First-principles data

[LAK on r2SCAN geometries] non-crystalline InGaZnO4 formed by cooling at 3 kelvin per picosecond, O atom (bonded to 2 Ga and 1 Zn; 3.73 Å from the defect) at interstitial H (charge -1; as H on metal; nearest metals In at 1.8 Å, Ga at 1.9 Å, Ga at 2.5 Å, Ga at 2.8 Å and In at 3.8 Å) (remark: such values missed their lab check; a learned potential made the glass; usually not the lowest form at this charge; includes a lasting rearrangement of the glass): quadrupole coupling C_Q of ¹⁷O = 2.95 MHz